Task: estimate the DFT-HSE06 result for C9H16B10O (P-1).
Answer: computed bandgap 4.76 eV

Q: What does DFT-r2SCAN give for Ba3Mg7Zn2 (R-3m)?
A: The mean net atomic charge of Ba from Bader analysis is 0.97 e, the mean net atomic charge of Mg from Bader analysis is 0.30 e and the mean net atomic charge of Zn from Bader analysis is -2.52 e.

Q: What does DFT-HSE06 give for La2 O5 Se2 Zr2 (I4/mmm)?
A: The computed bandgap is 2.76 eV.

Q: What does DFT-r2SCAN give for YbRh2 (Fd-3m)?
A: The abs. cross section per particle volume (small sphere in water, 400–700 nm) is 16 μm²/μm³ and the abs. cross section per particle volume (small sphere in water, 700–1350 nm) is 2.9 μm²/μm³.

Q: What does DFT-r2SCAN give for Bi1 O3 Sc1 (Pnma)?
A: The me* is 0.55 m_e.

Task: estimate the r2SCAN+rVV10 result for Br3 Ge1 K1 (Pna21).
Answer: 3p-projected electron count per K site in the occupied bands 6.0, DOS-weighted average of E − E_VBM over occupied K 3p states -13.41 eV, 4s-projected electron count per Ge site in the occupied bands 1.9, DOS-weighted average of E − E_VBM over occupied Ge 4s states -6.62 eV, 4p-projected electron count per Ge site in the occupied bands 1.7 and 4p-projected electron count per Br site in the occupied bands 5.4

Q: What does r2SCAN+rVV10 shifted to the HSE06 gap give for C4H12Br4PtS2 (P21/c)?
A: The refractive index at 589 nm for light polarized at 33° to a is 2.12, the nb(589 nm) is 2.17 and the n(589 nm) at 12° from c is 2.24.

Task: estimate the DFT-r2SCAN result for C3 Fe7 (P63mc).
Answer: elastic tensor component C11 400 GPa, elastic tensor component C12 194 GPa, elastic tensor component C13 165 GPa, elastic tensor component C33 364 GPa and elastic tensor component C44 87.3 GPa

Task: estimate the DFT-r2SCAN result for Ag1 C1 La1 (C2/m).
Answer: Re εr at 633 nm wavelength -1.7 and ε″(633 nm) 13

Task: estimate the DFT-r2SCAN result for CuHPO3·2H2O (P212121).
Answer: bulk modulus B 52 GPa

Q: What does DFT-r2SCAN give for Al5 Co6 Ga1 (Cmmm)?
A: The elastic tensor component C44 is 152 GPa, the elastic tensor component C55 is 152 GPa and the elastic tensor component C66 is 92.6 GPa.

Task: estimate the r2SCAN+U result for Cr3 Mg1 O8 Zn2 (R-3m).
Answer: CIE L* 43, a* coordinate in CIELAB color space -1, b* coordinate in CIELAB colour space -5 and C* 5